DFT results

Within r²SCAN+rVV10, CsNbBr₃ (P6̄m2) is found to have a maximum on-site magnetic moment of 1.58 μB, a spontaneous magnetization of 0.00 T and a ferromagnetic stabilization energy relative to the lowest competing magnetic order of -186 meV per magnetic atom.
Ni₃O₄ (C2/m) was studied in r²SCAN+U, where its maximum on-site magnetic moment equals 1.68 μB, its spontaneous magnetization equals 0.00 T, its absolute value of the spin polarization at E_F equals 100 % and its ferromagnetic stabilization energy relative to the lowest competing magnetic order equals -39.9 meV per magnetic atom.
BaMnO2 (P3121) was studied in r²SCAN+U, where its maximum on-site magnetic moment equals 3.81 μB, its spontaneous magnetization equals 0.00 T and its ferromagnetic stabilization energy relative to the lowest competing magnetic order equals -86 meV per magnetic atom.
Within r²SCAN+U, Li₂CrO₃ (C2/m) is found to have a maximum on-site magnetic moment of 1.67 μB, a spontaneous magnetization of 0.00 T and a ferromagnetic stabilization energy relative to the lowest competing magnetic order of -7 meV per magnetic atom.